Calculated properties

crystal  symmetry  case  functional  remark  E_surf [J m⁻²]
SrRa2Po3  #164  (10-10)-oriented surface, d_slab = 8.7 Å  GGA-PBEsol  -  0.56
Fe5O8  #12  (110)-oriented surface, d_slab = 4.8 Å  r2SCAN+rVV10  doubtful: it includes the strain energy of another functional's geometry  1.06